Simulation summary

Task: estimate the HSE06 (relaxed in HSE06) result for interstitial H in amorphous InGaZnO4 of low density (5.24 g/cm³) (mean over samples) (remark: a learned potential made the glass; not checked against measurements; the RPA puts such levels lower in energy).
Answer: level depth E_C − ε(+1/-1) with each charge at its own most stable site (charge -1 limited to the hydride form) -0.60 eV